First-principles data

Crystal & Space group & Theory & Result \\
\hline
Sc-Mn compound ScMn$_{2}$ & Cmcm & r2SCAN meta-GGA & volume 16.7 Å^3/atom \\
calcium zinc nitride Ca$_{2}$ZnN$_{2}$ & I4/mmm & r2SCAN meta-GGA & shear elastic modulus 49 GPa; elastic modulus (E) 124 GPa \\